Calculated properties

Q: What does r2SCAN give for a Si dangling bond (backed by three Si, a centre of the Pb family) near the interface of SiO2/Si(001) interface (model 2) (1.2 Å into the Si from interface 2, total charge 0, reaction: Si-H + HF → Si-F + H2) (remark: one path at one site in one model; the products have a lower arrangement; only H's modes are counted; not checked against measurements)?
A: The ZPE correction to the forward barrier (H) is -0.111 eV, the ΔZPE of the forward barrier for D is -0.078 eV, the zero-point correction to the reverse barrier with hydrogen is 0.003 eV, the zero-point shift of the backward barrier, ²H is 0.002 eV, the zero-point energy correction to the reaction energy, with hydrogen is -0.114 eV and the ZPE correction to ΔE_rxn with D in place of H is -0.080 eV.